GFN1-xTB (tight binding) run on In6AlGa3P10 in C2, no. 5 finished: G_VRH = 30.45 GPa, Young's modulus (Voigt–Reuss–Hill average) = 79.97 GPa, highest Γ-point phonon frequency of the simulation cell = 378.7 cm-1, excess enthalpy over a mechanical mixture of I-4m2 In3Ga2P5 and I-4m2 In3Al2P5 = -10.65 meV atom⁻¹, Hill-averaged Poisson ratio = 0.313, estimated Vickers hardness (empirical correlation) = 4.598 GPa
r²SCAN run on chalcopyrite AgAlS2 finished: G_VRH = 20.54 GPa, Young's modulus (Voigt–Reuss–Hill average) = 56.18 GPa, elastic constant C11 = 92.63 GPa, elastic constant C12 = 61.51 GPa, elastic constant C13 = 61.77 GPa, elastic constant C33 = 83.72 GPa
SevenNet-0 (machine-learned potential) run on IrPd2AgO6 in R3, no. 146 finished: G_VRH = 22.99 GPa, Young's modulus (Voigt–Reuss–Hill average) = 65.07 GPa, elastic constant C11 = 194.9 GPa, elastic constant C12 = 142.4 GPa, elastic constant C13 = 104.9 GPa, elastic constant C33 = 126.3 GPa
SevenNet-l3i5 (machine-learned potential) run on Fe5Ni6Cu in Cmmm, no. 65 finished: G_VRH = 61.81 GPa, Young's modulus (Voigt–Reuss–Hill average) = 169.2 GPa, Hill-averaged Poisson ratio = 0.368, longitudinal wave velocity of the polycrystalline aggregate = 5.917 km s⁻¹, polycrystalline shear wave velocity = 2.701 km s⁻¹, θD from the mean sound velocity = 403.3 K
PET-OMAD-S (machine-learned potential) run on Al4P3N in Pm-3m, no. 221 finished: G_VRH = 63.09 GPa, Young's modulus (Voigt–Reuss–Hill average) = 164.0 GPa, highest Γ-point phonon frequency of the simulation cell = 415.9 cm-1, Hill-averaged Poisson ratio = 0.300, longitudinal wave velocity of the polycrystalline aggregate = 8.398 km s⁻¹, polycrystalline shear wave velocity = 4.490 km s⁻¹
MACE-MPA-0 (machine-learned potential) run on Mg2Cd2S3Se in Amm2, no. 38 finished: G_VRH = 15.36 GPa, Young's modulus (Voigt–Reuss–Hill average) = 41.78 GPa, Hill-averaged Poisson ratio = 0.360, longitudinal wave velocity of the polycrystalline aggregate = 4.401 km s⁻¹, polycrystalline shear wave velocity = 2.057 km s⁻¹, θD from the mean sound velocity = 233.8 K
PET-MAD-S 1.6 (machine-learned potential) run on Sn2GeN4 in Imma, no. 74 finished: G_VRH = 112.0 GPa, Young's modulus (Voigt–Reuss–Hill average) = 281.8 GPa, highest Γ-point phonon frequency of the simulation cell = 798.1 cm-1, excess enthalpy over a mechanical mixture of Fd-3m Ge3N4 and Fd-3m Sn3N4 = 55.51 meV atom⁻¹, Hill-averaged Poisson ratio = 0.258, estimated Vickers hardness (empirical correlation) = 16.91 GPa
PET-OMat-S (machine-learned potential) run on Cu2HgSiSeTe3 in Cm finished: G_VRH = 20.43 GPa, Young's modulus (Voigt–Reuss–Hill average) = 53.87 GPa, Hill-averaged Poisson ratio = 0.318, longitudinal wave velocity of the polycrystalline aggregate = 3.513 km s⁻¹, polycrystalline shear wave velocity = 1.813 km s⁻¹, θD from the mean sound velocity = 200.7 K
r²SCAN run on Li4Si2Se5S in Cm, no. 8 finished: G_VRH = 14.83 GPa, Young's modulus (Voigt–Reuss–Hill average) = 38.75 GPa, highest Γ-point phonon frequency of the simulation cell = 478.9 cm-1, excess enthalpy over a mechanical mixture of Cmc21 Li2SiS3 and Cmc21 Li2SiSe3 = 6.364 meV atom⁻¹, Hill-averaged Poisson ratio = 0.307, longitudinal wave velocity of the polycrystalline aggregate = 4.119 km s⁻¹
PET-MAD-S 1.6 (machine-learned potential) run on VMo2 in Cmcm finished: G_VRH = 85.30 GPa, Young's modulus (Voigt–Reuss–Hill average) = 221.9 GPa, Hill-averaged Poisson ratio = 0.301, longitudinal wave velocity of the polycrystalline aggregate = 5.755 km s⁻¹, polycrystalline shear wave velocity = 3.072 km s⁻¹, θD from the mean sound velocity = 415.5 K
PBEsol run on BaCoTe2O8 in C2/m, no. 12 finished: G_VRH = 18.48 GPa, Young's modulus (Voigt–Reuss–Hill average) = 48.08 GPa, maximum local spin moment = 2.446 μB, Hill-averaged Poisson ratio = 0.300, longitudinal wave velocity of the polycrystalline aggregate = 3.591 km s⁻¹, polycrystalline shear wave velocity = 1.918 km s⁻¹
r²SCAN run on Sr2PAt in R-3m, no. 166 finished: G_VRH = 19.16 GPa, Young's modulus (Voigt–Reuss–Hill average) = 47.51 GPa, elastic constant C11 = 62.69 GPa, elastic constant C12 = 16.98 GPa, elastic constant C13 = 17.33 GPa, elastic constant C33 = 47.46 GPa
EAM (force field) run on Pd4Au3Al in I4/mmm (remark: doubtful: it relaxed to a cell whose proportions differ from the given one's by over 8%) finished: G_VRH = 37.72 GPa, Young's modulus (Voigt–Reuss–Hill average) = 104.9 GPa, elastic constant C11 = 193.4 GPa, elastic constant C12 = 147.3 GPa, elastic constant C13 = 145.6 GPa, elastic constant C33 = 183.9 GPa
PBEsol run on Sr4O3 in P-43m finished: G_VRH = 13.98 GPa, Young's modulus (Voigt–Reuss–Hill average) = 37.91 GPa, elastic constant C11 = 52.90 GPa, elastic constant C12 = 39.30 GPa, elastic constant C44 = 22.55 GPa, Hill-averaged Poisson ratio = 0.356
MACE-MPA-0 (machine-learned potential) run on KIrTeSe in C2/m, no. 12 finished: G_VRH = 22.85 GPa, Young's modulus (Voigt–Reuss–Hill average) = 58.95 GPa, highest Γ-point phonon frequency of the simulation cell = 187.7 cm-1, excess enthalpy over a mechanical mixture of R-3m KIrTe2 and R-3m KIrSe2 = 27.36 meV atom⁻¹, Hill-averaged Poisson ratio = 0.290, longitudinal wave velocity of the polycrystalline aggregate = 3.322 km s⁻¹
MACE-MPA-0 (machine-learned potential) run on CaAu2GaAl in P4/nmm, no. 129 finished: G_VRH = 18.00 GPa, Young's modulus (Voigt–Reuss–Hill average) = 49.66 GPa, elastic constant C11 = 91.34 GPa, elastic constant C12 = 41.84 GPa, elastic constant C13 = 66.49 GPa, elastic constant C33 = 101.7 GPa
SevenNet-0 (machine-learned potential) run on Cr12CoRu3 in Fm-3 finished: G_VRH = 52.94 GPa, Young's modulus (Voigt–Reuss–Hill average) = 148.8 GPa, highest Γ-point phonon frequency of the simulation cell = 258.9 cm-1, excess enthalpy over a mechanical mixture of Pm-3n Cr3Ru and Pm-3n Cr3Co = -0.996 meV atom⁻¹, Hill-averaged Poisson ratio = 0.406, longitudinal wave velocity of the polycrystalline aggregate = 6.317 km s⁻¹
SevenNet-0 (machine-learned potential) run on LaNi3PtGa6 in Amm2, no. 38 finished: G_VRH = 24.52 GPa, Young's modulus (Voigt–Reuss–Hill average) = 68.67 GPa, highest Γ-point phonon frequency of the simulation cell = 209.9 cm-1, excess enthalpy over a mechanical mixture of P-6m2 LaPt4Ga6 and P-6m2 LaNi4Ga6 = -8.826 meV atom⁻¹, Hill-averaged Poisson ratio = 0.400, longitudinal wave velocity of the polycrystalline aggregate = 4.103 km s⁻¹
PET-OMat-S+D3(BJ) (machine-learned potential) run on Pt3SnSeS7 in Cm, no. 8 (remark: doubtful: it relaxed to a cell whose proportions differ from the given one's by over 8%) finished: G_VRH = 36.41 GPa, Young's modulus (Voigt–Reuss–Hill average) = 89.95 GPa, Hill-averaged Poisson ratio = 0.235
EAM (force field) run on Co6PdPt3Ni6 in Fmm2, no. 42 finished: G_VRH = 60.84 GPa, Young's modulus (Voigt–Reuss–Hill average) = 165.2 GPa, highest Γ-point phonon frequency of the simulation cell = 289.6 cm-1, excess enthalpy over a mechanical mixture of Pmmm Co3Pt2Ni3 and Pmmm Co3Pd2Ni3 = 3.134 meV atom⁻¹, Hill-averaged Poisson ratio = 0.358, longitudinal wave velocity of the polycrystalline aggregate = 4.721 km s⁻¹
SevenNet-0+D3(BJ) (machine-learned potential) run on Sr2Ag2ZrS5 in C2/m, no. 12 finished: G_VRH = 23.66 GPa, Young's modulus (Voigt–Reuss–Hill average) = 63.24 GPa, Hill-averaged Poisson ratio = 0.337, longitudinal wave velocity of the polycrystalline aggregate = 4.435 km s⁻¹, polycrystalline shear wave velocity = 2.201 km s⁻¹, θD from the mean sound velocity = 263.1 K
HSE06 run on Ga4AlBAs4Sb2 in Cm finished: G_VRH = 48.35 GPa, Young's modulus (Voigt–Reuss–Hill average) = 118.6 GPa, excess enthalpy over a mechanical mixture of Imm2 Ga2BAs2Sb and Imm2 Ga2AlAs2Sb = 19.35 meV atom⁻¹, Hill-averaged Poisson ratio = 0.227, estimated Vickers hardness (empirical correlation) = 7.301 GPa, longitudinal wave velocity of the polycrystalline aggregate = 5.140 km s⁻¹
HISS run on ZnPb3Se4 in Pm-3m, no. 221 finished: G_VRH = 31.13 GPa, Young's modulus (Voigt–Reuss–Hill average) = 78.88 GPa, Hill-averaged Poisson ratio = 0.267, longitudinal wave velocity of the polycrystalline aggregate = 3.556 km s⁻¹, polycrystalline shear wave velocity = 2.005 km s⁻¹, θD from the mean sound velocity = 221.7 K
PET-OMat-S (machine-learned potential) run on Mn3SiGe in R-3m, no. 166 finished: G_VRH = 77.70 GPa, Young's modulus (Voigt–Reuss–Hill average) = 195.5 GPa, elastic constant C11 = 284.6 GPa, elastic constant C12 = 128.8 GPa, elastic constant C13 = 43.65 GPa, elastic constant C33 = 236.6 GPa
PBEsol run on Sr4Zn2As2BiSb in Cm, no. 8 finished: G_VRH = 25.21 GPa, Young's modulus (Voigt–Reuss–Hill average) = 61.57 GPa, highest Γ-point phonon frequency of the simulation cell = 222.7 cm-1, excess enthalpy over a mechanical mixture of Cmc21 Sr2ZnAsBi and Cmc21 Sr2ZnAsSb = 0.699 meV atom⁻¹, Hill-averaged Poisson ratio = 0.221, longitudinal wave velocity of the polycrystalline aggregate = 3.611 km s⁻¹
HSE06 run on Cs2MgBrCl3 in Immm, no. 71 finished: G_VRH = 8.26 GPa, Young's modulus (Voigt–Reuss–Hill average) = 21.40 GPa, excess enthalpy over a mechanical mixture of I4/mmm Cs2MgCl4 and I4/mmm Cs2MgBr4 = 15.88 meV atom⁻¹, Hill-averaged Poisson ratio = 0.295, longitudinal wave velocity of the polycrystalline aggregate = 2.914 km s⁻¹, polycrystalline shear wave velocity = 1.570 km s⁻¹
PET-MAD-S 1.6 (machine-learned potential) run on Mg2Pd3AuZn10 in Cm, no. 8 finished: G_VRH = 30.72 GPa, Young's modulus (Voigt–Reuss–Hill average) = 82.48 GPa, highest Γ-point phonon frequency of the simulation cell = 337.6 cm-1, excess enthalpy over a mechanical mixture of Immm MgPd2Zn5 and Immm MgAu2Zn5 = -0.174 meV atom⁻¹, Hill-averaged Poisson ratio = 0.343, longitudinal wave velocity of the polycrystalline aggregate = 3.935 km s⁻¹
MACE-MPA-0 (machine-learned potential) run on Hf8NiGe3 in P422, no. 89 finished: G_VRH = 67.10 GPa, Young's modulus (Voigt–Reuss–Hill average) = 173.4 GPa, highest Γ-point phonon frequency of the simulation cell = 194.7 cm-1, excess enthalpy over a mechanical mixture of I4/mcm Hf2Ge and I4/mcm Hf2Ni = 10.89 meV atom⁻¹, Hill-averaged Poisson ratio = 0.293, longitudinal wave velocity of the polycrystalline aggregate = 4.310 km s⁻¹
PET-OMAD-S (machine-learned potential) run on ZrTiWSi2 in Cmmm finished: G_VRH = 105.0 GPa, Young's modulus (Voigt–Reuss–Hill average) = 261.5 GPa, highest Γ-point phonon frequency of the simulation cell = 500.4 cm-1, excess enthalpy over a mechanical mixture of P4/mbm Ti2WSi2 and P4/mbm Zr2WSi2 = 22.43 meV atom⁻¹, Hill-averaged Poisson ratio = 0.245, longitudinal wave velocity of the polycrystalline aggregate = 6.198 km s⁻¹
PBEsol run on BeZnS2 in Pmn2_1, no. 31 finished: G_VRH = 46.99 GPa, Young's modulus (Voigt–Reuss–Hill average) = 119.4 GPa, Hill-averaged Poisson ratio = 0.270, longitudinal wave velocity of the polycrystalline aggregate = 6.554 km s⁻¹, polycrystalline shear wave velocity = 3.678 km s⁻¹
PBEsol run on BaMnAs2O8 in C2/m, no. 12 (remark: not the ground state) finished: G_VRH = 41.54 GPa, Young's modulus (Voigt–Reuss–Hill average) = 102.3 GPa, maximum local spin moment = 2.462 μB, Hill-averaged Poisson ratio = 0.232, longitudinal wave velocity of the polycrystalline aggregate = 5.025 km s⁻¹, polycrystalline shear wave velocity = 2.970 km s⁻¹
PET-OMat-S (machine-learned potential) run on Mg3Y3PtPd2 in P-62m finished: G_VRH = 22.90 GPa, Young's modulus (Voigt–Reuss–Hill average) = 62.19 GPa, elastic constant C11 = 98.17 GPa, elastic constant C12 = 58.35 GPa, elastic constant C13 = 62.82 GPa, elastic constant C33 = 92.82 GPa